crystal	symmetry	system	method	remark	formation energy per atom [eV atom⁻¹]
Sc4S5Se	C2/m	-	rev-vdW-DF2	doubtful: it includes the strain energy of another functional's geometry	-1.99
In₂Zn₂S₅	R3m	two-dimensional (2D) nanosheet, 1 layer	r2SCAN+SOC	doubtful: it includes the strain energy of another functional's geometry	-0.75
TiZr₄N₅	R3̄m	-	HSE06 hybrid DFT	doubtful: it includes the strain energy of another functional's geometry	-1.86
InAl₄LiS₄Se₄	P4̄2m	-	HSE06 hybrid DFT	-	-1.07
InSc₃Si₄O₁₄	R3̄m	-	r2SCAN meta-GGA	-	-3.16
C14 Laves phase Cr₂Ti	-	-	r2SCAN+rVV10	-	0.09
Sc₃LaO₆	R3	-	r2SCAN-L	doubtful: the cell isn't fully relaxed	-3.69
Zn₃Cd₂S₃Se₂	Imm2	-	DFT (PBEsol)	-	-0.68
CdPb₂I₆	P3̄1m	two-dimensional (2D) nanosheet, 1 layer	rev-vdW-DF2	-	-0.83
SnAg₄	I4/m	-	rev-vdW-DF2	doubtful: it includes the strain energy of another functional's geometry	-0.02
RbK₃Cl₈F₄	I4/mmm	-	r2SCAN meta-GGA	-	-1.54
Mo₈WNb₂	C2/m	-	HSE06 hybrid DFT	doubtful: it includes the strain energy of another functional's geometry	-0.06
Hf₅SSe₉	Cm	two-dimensional (2D) nanosheet, 1 layer	r2SCAN+D3(BJ)	-	-1.51
Li₄SO₃H₄	Pm	-	AM05	-	-1.35
ZrTa2WC4	C2/m	-	HSE06 hybrid DFT	-	-0.58
Ga₂Mg₂S₂Se₃	P3̄m1	two-dimensional (2D) nanosheet, 1 layer	r2SCAN+D3(BJ)	-	-1.15
Mn₃Si₄	I4/mmm	-	MACE-MPA-0 (machine-learned potential)	-	-0.36
Ga₂RuY₆	P6̄2m	-	DFT (PBEsol)	-	-0.41
Ba3AsPO2Se6	P3m1	-	HSE06 hybrid DFT	-	-1.55
Zn₃Cd₃S₄Se₂	Cm	-	PET-OMat-S (machine-learned potential)	-	-0.69
Cr2MoCo5	Cmmm	-	r2SCAN meta-GGA	-	0.33
SrCuMnSe3	P21/m	-	DFT (PBEsol)	-	-0.84
AlVSrS₄	P4/nbm	-	r2SCAN meta-GGA	-	-1.57
CoIrSrO₆	P312	-	HSE06 hybrid DFT	doubtful: it includes the strain energy of another functional's geometry	-1.21